{"formula": "amorphous HfO2 with 6.7 OH per nm²", "case": "reaction O-[C3H9Si]* + HfCp(OMe)3 → O-Hf(C5H5)(OMe)2* + [C3H9Si]OMe (HfCp(OMe)3 = (cyclopentadienyl)trimethoxohafnium) at a full inhibitor layer of (dimethylamino)trimethylsilane (bound by SiMe3(NMe2) + H* → SiC3H9* + C2H7N; 2.5 per nm²), less one molecule per cell,, 1.19 nm² cell", "xc": "rev-vdW-DF2//r2SCAN+rVV10", "remark": "not checked against measurements; one patch of a glass that a learned potential made", "adsorbed-product state energy with respect to the isolated reactants [eV]": -0.82, "energy of the separated products relative to the separated reactants [eV]": -0.92}